YMnFeO4 in Imma / DFT (r2SCAN) / magnetic moment per atom 0.00 μ_B/atom